Simulation summary

crystal & symmetry & case & functional & remark & result \\
\hline
MgGe2PbO5 & P3m1 & - & SevenNet-l3i5 (machine-learned potential) & doubtful: it includes the strain energy of another functional's geometry & formation energy -1.10 eV/atom \\
ordered Ge$_{0.5}$Si$_{0.5}$C & R3m & (11$\bar{2}$0) biaxial strain, ε = +1% & PBE0@PBE & - & calculated smallest direct gap 4.226 eV \\